Calculated properties

Task: estimate the PBEsol result for the (001) surface of Ni8Te [I4/mmm] (5.4 Å film).
Answer: DOS within ~0.2 eV of EF 1.567 states/eV per atom, spin polarization ratio near the Fermi energy -58.52 % and highest spin moment of any atom 0.544 μB

Q: What does LDA give for CrFeCo₂ [No. 119] (remark: doubtful)?
A: The DOS within ~0.2 eV of EF is 1.271 states/eV per atom, the Fermi-surface average of vF is 2.394 10⁵ m/s, the spin polarization ratio near the Fermi energy is -12.39 % and the highest spin moment of any atom is 1.658 μB.

Q: What does r2SCAN give for the (110) ScAgZn₂ surface [No. 216] (9.0 Å film)?
A: The DOS within ~0.2 eV of EF is 0.464 states/eV per atom.

Q: What does SOGGA give for the (101) CaMg₅La₄ surface [No. 123] (15.4 Å film)?
A: The DOS within ~0.2 eV of EF is 1.138 states/eV per atom.

Task: estimate the HSE06 result for the (010) Ba₅Ca surface [No. 38] (6.4 Å film) (remark: doubtful: the cells may differ in a second way, such as a distortion that only some of them made, so their differences needn't come from the stated change).
Answer: DOS within ~0.2 eV of EF 1.339 states/eV per atom

Task: estimate the HISS result for the (010) NbW₂Mo₃ surface [No. 65] (4.7 Å film).
Answer: DOS within ~0.2 eV of EF 1.266 states/eV per atom

Q: What does r2SCAN give for the (001) Ti₃Nb₂C₂N₃ surface [No. 139] (10.8 Å film)?
A: The DOS within ~0.2 eV of EF is 0.362 states/eV per atom.

Task: estimate the GAM result for the (110) surface of ZrV4Ru5 [P4/mmm] (6.3 Å film).
Answer: DOS within ~0.2 eV of EF 1.122 states/eV per atom

Task: estimate the PBEsol result for the (100) ZrTe₂ surface [No. 12] (9.5 Å film).
Answer: DOS within ~0.2 eV of EF 0.431 states/eV per atom

Q: What does optB88-vdW give for the (11-20) surface of PtPd2Ge4 [R-3m] (9.8 Å film)?
A: The DOS within ~0.2 eV of EF is 0.364 states/eV per atom.

Q: What does OFR2 give for the (0001) Au₂CuZn₄ surface [No. 166] (13.6 Å film)?
A: The DOS within ~0.2 eV of EF is 0.271 states/eV per atom.

Task: estimate the HSE06 result for the (110) surface of RhCo2Ni [P4mm] (7.2 Å film) (remark: doubtful: the cells may be in different spin or electronic states, so their differences needn't come from the stated change).
Answer: DOS within ~0.2 eV of EF 0.210 states/eV per atom, spin polarization ratio near the Fermi energy -2.77 % and highest spin moment of any atom 2.373 μB

Q: What does HSE06 give for the (111) Te surface [No. 221] (9.1 Å film) (remark: doubtful)?
A: The DOS within ~0.2 eV of EF is 0.611 states/eV per atom.

Q: What does HSE06 give for the (100) BaRhIrSn₂ surface [No. 129] (6.9 Å film)?
A: The DOS within ~0.2 eV of EF is 0.464 states/eV per atom.

Task: estimate the HSE06 result for the (10-10) CaZnGe surface [No. 189] (17.9 Å film).
Answer: DOS within ~0.2 eV of EF 0.133 states/eV per atom

Task: estimate the PBEsol result for the (10-10) Fe₅Si surface [No. 164] (10.2 Å film).
Answer: DOS within ~0.2 eV of EF 0.892 states/eV per atom, spin polarization ratio near the Fermi energy -22.47 % and highest spin moment of any atom 2.603 μB

Q: What does r2SCAN+rVV10 give for a two-dimensional (2D) nanosheet of ordered PtSe₁.₅Te₀.₅ [No. 10] (2 layers)?
A: The DOS within ~0.2 eV of EF is 0.183 states/eV per atom.

Q: What does r2SCAN give for a (110)-oriented film of Ca₂Pd₂In₃ (about 8 Å thick (on the ordered crystal's own axes), with Ba for the outermost Ca) (remark: doubtful)?
A: The DOS within ~0.2 eV of EF is 0.488 states/eV per atom.

Task: estimate the r2SCAN result for the (100) Pt₄Ag surface [No. 87] (9.4 Å film).
Answer: DOS within ~0.2 eV of EF 1.358 states/eV per atom

Task: estimate the HSE12s result for a (100) film of BaPtGa3 (about 11 Å thick, with Ge for the outermost Ga).
Answer: DOS within ~0.2 eV of EF 0.460 states/eV per atom

Task: estimate the r2SCAN result for the (0001) surface of Ca2Ag6Zn [P-3m1] (12.1 Å film) (remark: doubtful).
Answer: DOS within ~0.2 eV of EF 0.296 states/eV per atom

Q: What does r2SCAN give for the (10-10) surface of La3Rh2NiSn3 [P-62m] (12.9 Å film)?
A: The DOS within ~0.2 eV of EF is 0.507 states/eV per atom.

Task: estimate the r2SCAN+D3(BJ) result for a two-dimensional (2D) nanosheet of NbMoSe₂Te₂ [No. 8] (2 layers).
Answer: DOS within ~0.2 eV of EF 0.624 states/eV per atom

Q: What does rVV10 give for the (100) surface of MgBi2 [C2/m] (10.2 Å film)?
A: The DOS within ~0.2 eV of EF is 0.541 states/eV per atom.